First-principles data

We ran DFT (PBEsol) on the band of the C-C stretch of CH3 bonded to C (the lower in wavenumber of 2 such; 2 modes per cell) at the reacting site after the step O-H* + SiMe3(NEt2) → O-SiMe2(NEt2)* + CH4 on amorphous SiO2 with 4.1 OH/nm² (simulation cell of 1.5 nm²) (remark: such values missed their lab check in r2SCAN+rVV10; one small patch, and a learned potential made the glass; the product may have lower forms) and found that its intensity-weighted band center in the harmonic approximation is 876 cm⁻¹.